Computed values

Formula  Case  Theory  Remark  Result
an extra Pt atom in amorphous Ru50Zr50  relaxed from the largest voids, mean over sites  r2SCAN  a learned potential made the glass  Bader charge of Pt (at the easiest hop's saddle) -1.52 e; Bader volume of Pt (at the easiest hop's saddle) 23.9 Å³; magnetic moment of Pt (at the easiest hop's saddle) 0 μB; distance from Pt to its nearest atom (at the easiest hop's saddle) 2.58 Å
amorphous AlOF  ligand transfer F* + AlCl3 → Cl* + AlFCl2, which hands Cl to a top Al atom (originally bonded to 4 F and 2 O), 1.39 nm² cell  r2SCAN+rVV10  this method missed its lab check on barriers; a higher saddle may lie on the way; a more strongly bound state lies off this path; one site of one small amorphous model; the saddle covers only part of the step; the saddle may be that of another motion; the starting site has a lower form  overall barrier (largest rise from any state to a later one, desorption included) 1.92 eV
SiH4 adsorbed on Si-terminated IrSi(011) (axes b < a < c) precovered with 7.6 Si per nm²  1.57 nm² cell  RPBE//rev-vdW-DF2  the same calculation in rev-vdW-DF2 missed its lab check on clean surfaces  adsorption energy (negative if bound) 0.17 eV
gas-phase protonolysis TS for ReF6 + N2H4 → Re(NH2NH)F5 + HF  doublet PES  ωB97X-D3(BJ)  -  H-F distance (forming bond) 1.24 Å; H-F Mayer bond order (forming bond) 0.39
reaction Pt(CH3)3(Cp)* → Pt(CH2)(CH3)2(Cp)* + H* on Si-terminated PtSi(011) (axes b < a < c) precovered with 15.8 Si per nm²  surface cell area 1.58 nm²  optB88-vdW//rev-vdW-DF2  the same calculation in rev-vdW-DF2 missed its lab check on clean surfaces' barriers; the search may have missed a lower arrangement of the layer  activation barrier from the adsorbed reactant 1.77 eV; energy of the transition state relative to the gas-phase reactant 0.99 eV
zinc-blende gallium monoarsenide  Si_Ga-C_As, charge 0, C3v symmetry, atom: the defect's Si, with 1 C and 3 As as neighbours  r2SCAN  -  single-atom (Einstein) wavenumber (stiffest axis, with all other atoms held) 384 cm-1; single-atom (Einstein) wavenumber (middle axis, with all other atoms held) 325 cm-1; single-atom (Einstein) wavenumber (softest axis, with all other atoms held) 325 cm-1
Zr substituting for one Si atom at a depth of 3.8 Å in Co/Si-terminated CoSi2(110)  -  BEEF-vdW on rescaled rev-vdW-DF2 geometries  the same calculation in rev-vdW-DF2 missed its lab check on pure metals  substitution energy (Zr taken from solid Zr, Si returned to solid Si) 0.45 eV
amorphous mixed oxide of indium, gallium and zinc in the atomic proportions 2:1:3  O atom (bonded to 2 In and 2 Zn; 2.73 Å from the defect) at interstitial H (charge -1; as H on metal; nearest metals Zn at 1.9 Å, In at 1.9 Å, Zn at 2.1 Å, Zn at 2.2 Å and In at 3.4 Å)  HSE06 on r2SCAN geometries  such values missed their lab check; a learned potential made the glass; usually not the lowest form at this charge; includes a lasting rearrangement of the glass  quadrupole coupling C_Q of ¹⁷O -2.91 MHz